RPBE//rev-vdW-DF2 run on CoCp(CO)2 adsorbed on Al/Co-terminated CoAl(110) (remark: the same calculation in rev-vdW-DF2 missed its lab check on binding energies; the program warned about an electronic state) finished: harmonic free energy of adsorption at 10 Pa (200 °C) = 0.17 eV, harmonic free energy of adsorption at 10 Pa (300 °C) = 0.46 eV, harmonic free energy of adsorption at 10 Pa (400 °C) = 0.75 eV
RPBE//rev-vdW-DF2 run on C2H4* → CH2CH* + H* on the Mo/Si-terminated (110) surface of tetragonal MoSi2 finished: activation barrier from the adsorbed reactant = 0.62 eV, energy of the transition state relative to the gas-phase reactant = 0.26 eV
ωB97M-V/SMD//B3LYP-D4 run on aqueous oxidation of the Si-Si bond of SiH-Si across the dimer of a nine-atom cage cut from Si(100) and capped with H (a cluster model of silicon) by HO2⁻, multistep oxidation in 1 M etchant with 3 extra explicit solvent waters (remark: this method missed its lab check) finished: Gibbs energy of the reactant complex relative to the separated reactants (25 °C) = 21.5 kJ/mol, Gibbs energy of the first transition state relative to the separated reactants (Si-O forms, 25 °C) = 30.2 kJ/mol, Gibbs energy of the intermediate relative to the separated reactants (with the bond whole, 25 °C) = 16.5 kJ/mol, Gibbs energy of the second transition state relative to the separated reactants (Si-O forms, Si-Si breaks and O-O breaks, 25 °C) = 43.3 kJ/mol, Gibbs energy of the product complex relative to the separated reactants (25 °C) = -480.0 kJ/mol
HSE06-D3//r2SCAN+rVV10 run on HCl/a-SiO2 with 4.1 surface Si-CH3 groups per nm², 0.69 intact molecules per nm² (remark: not checked against measurements; one small patch, and a learned potential made the glass) finished: adsorption energy (negative if bound) = -0.40 eV
r2SCAN meta-GGA run on antimony-doped silicon (Fd-3m) with a substitutional dopant concentration of 2.3×10²⁰ cm⁻³ (0.463 at.%), periodic dopants in charge state q = 0, undoped lattice parameters from r2SCAN, w/o SOC (remark: not checked against measurements) finished: dopant scattering potential for electrons (rms matrix element times cell volume, between states 0.39 Å⁻¹ apart and 0.00 eV from the band edge) = 16 eV Å³
r2SCAN+rVV10 run on amorphous Al2O3 with 7.2 OH per 100 Å² of surface, reaction OH* + PhPO3H2 → C6H6O3P* + H2O (PhPO3H2 = phenylphosphonic acid), 1.11 nm² periodic slab model (remark: one patch of a glass that a learned potential made; the slab has a lower form) finished: length of the new Al-O bond in the product = 1.80 Å
HSE06 on r2SCAN geometries run on amorphous-phase InGaZnO4, O atom (bonded to 1 In and 2 Ga; 3.15 Å from the defect) at an O vacancy (charge 0; the missing O was bonded to 2 Ga and 1 Zn; nearest metals Ga at 1.6 Å, Ga at 1.6 Å, Zn at 2.0 Å, Zn at 3.8 Å and In at 3.8 Å) (remark: such values missed their lab check; a learned potential made the glass) finished: quadrupole coupling C_Q of ¹⁷O = 5.85 MHz
r2SCAN+rVV10 run on AlN constrained to the flat-layered hexagonal structure with B (25% of total cations) progressively filling consecutive cation layers stacked along [0001], Al36B12N48 supercell, zero stress finished: effective coordination number of B = 2.7, mean bond length of B = 1.485 Å, effective coordination number of Al = 4.4, mean bond length of Al = 1.919 Å, effective coordination number of N = 3.5, mean bond length of N = 1.780 Å
r2SCAN+rVV10 run on amorphous SiO2 with one OH group per six Si atoms (Si36O75H6 model), one CH4 molecule, at rest in the deepest energy well of a single cell, centered 3 Å from the closest atom of the undisturbed matrix, with a closest contact of 2.53 Å between H and O (remark: the glass is a bond-switching model) finished: Bader charge of the molecule = 0.01 e, longest bond length in the molecule = 1.094 Å, largest displacement of an atom of the glass = 0.94 Å, strain energy of the glass = 0.03 eV
HSE06 hybrid DFT run on Si, nearest-neighbor Pt_Si–C_i pair, charge -1, spin 1/2, about Cs symmetry, nucleus: Si with 4 Si at 2.30 to 2.36 Å, 3.36 Å from the atom with the most spin, mean of 2 alike finished: net spin on the atom (in its Voronoi cell) = 0.027 electrons, net s spin on the atom (in its PAW sphere) = 0.003 electrons, net p spin on the atom (in its PAW sphere) = 0.010 electrons, net d spin on the atom (in its PAW sphere) = 0.001 electrons
r2SCAN meta-GGA run on Os [P63/mmc], Ga on Os's site at the I2 stacking fault on (0001) (remark: this method missed its lab check; the reference site may not be converged) finished: change in the fault energy per 1% of sites (estimated for a dilute random solution) = -34.3 mJ/m²
B2GP-PLYP-D3(BJ)//ωB97X-D3(BJ) run on gas-phase dissociative ionization e⁻ + SnEt3Cl → SnEt3⁺ + Cl + 2 e⁻ (remark: not checked against measurements) finished: thermochemical threshold energy at 0 K = 10.35 eV